Computed values

tetragonal Tl₂TeBr₆ in P4/mnc, CB electrons; r2SCAN with spin–orbit coupling; Seebeck coefficient at 300 K (doping 1e+18 per cm³) -498 μV/K; Seebeck coefficient at 300 K (doping 1e+19 per cm³) -304 μV/K; Seebeck coefficient at 300 K (doping 1e+20 per cm³) -137 μV/K; Seebeck coefficient at 300 K (doping 1e+21 per cm³) -50 μV/K